[DFT (PBEsol)] bcc Mo asymmetric Σ75 (3 -4 0)/(2 -11 10) GB, 52.2° misorientation, with interstitial O, site ranked 58 of 142 from the most stable by a learned potential, 0.67 solute atoms per nm² (remark: not checked against measurements; it moved off that site as it relaxed): segregation energy, E_seg = E(segregated) − E(most stable site in bulk Mo) = -2.23 eV